Calculated properties

formula; space group; system; experimental value; functional; remark; result
ordered GaP0.75As0.25; Cmc2_1; neutral missing arsenic atom, calculated in a cell of 32 atoms; -; PBEsol; doubtful: the moment doesn't fit the electron count, so bands are partly filled on this k-mesh; "total spin magnetic moment of the cell 0.700 μB; max. atomic spin moment ms 0.070 μB"
Heusler TiCo2Al; Fm-3m; -; a = 5.848 Å (298 K); r²SCAN; -; cell length a 5.799 Å
In4P2AsSb (11-20); P3m1; t_film = 10.7 Å; -; HISS; -; electron affinity (EA) 3.79 eV
Hf2TaSSe5; -; neutral Hf vacancy (next to 2 S and 4 Se) in a sheet, 27-atom cell; -; r²SCAN; doubtful; electron work function 5.97 eV